Computed values

crystal	case	theory	remark	result
a-Al2O3 with an OH site density of 7.2 sites/nm²	reaction O-H* + Mo(PhEt)2 → O-Mo(PhEt)(PhEt·H)* (Mo(PhEt)2 = bis(ethylbenzene)molybdenum) at a full inhibitor layer of ethanol (bound by EtOH + OH* → C2H5O* + H2O; 5.4 per nm²), simulation cell cross-section 1.11 nm²	optB88-vdW//r²SCAN+rVV10	not checked against measurements; a spectator ligand has slipped on or left its metal; one patch of a glass that a learned potential made; the slab has a lower form	reaction energy (from the separated reactants to the adsorbed products) 2.14 eV
the reaction Si2H6* + F* → SiH3SiH2* + HF* on Si-terminated NbSi2(10-12)	-	optB88-vdW//rev-vdW-DF2	not checked against measurements	reaction energy (each species adsorbed separately) 0.76 eV
SiBrCl(a) → SiCl(a) + Br(a) step on the C49-TiSi2(021) slab terminated by Si (bulk cell with a < c < b)	-	rev-vdW-DF2	not checked against measurements	reaction energy (each species adsorbed separately) -0.79 eV
reaction Ru(Me-amd)2(CO)* → Ru(Me-amd)(CO)* + Me-amd* on Ru(0001)	Me-amd: N,N'-dimethylacetamidinate	r²SCAN+rVV10//rev-vdW-DF2	this method puts whole depositions too far uphill	reaction energy (each species adsorbed separately) -0.35 eV
breakdown of CHOH already adsorbed on platinum (111) into CH* and OH*	-	optB88-vdW//rev-vdW-DF2	not checked against measurements	reaction energy (each species adsorbed separately) 0.27 eV
*OH → *H + *O on Rh(211), O precoverage 7.5 atoms/nm²	cell cross-section 1.07 nm^2	RPBE//rev-vdW-DF2	not checked against measurements	reaction energy (each species adsorbed separately) 0.92 eV
H-covered Ge(110)	reaction SiHSiH3(g) + H* → SiH2(SiH3)* (insertion in a surface bond) at a surface Ge atom, 1.36 nm² cell	r²SCAN+rVV10	not checked against measurements; a structure isn't fully relaxed	reaction energy (from the separated reactants to the product) -3.10 eV
reaction Co(tmeda)Cl* → Co(tmeda)* + Cl* on Al/Co-terminated CoAl(110)	tmeda: tetramethylethylenediamine	optB88-vdW//rev-vdW-DF2	this method puts whole depositions too far uphill	reaction energy (each species adsorbed separately) -0.66 eV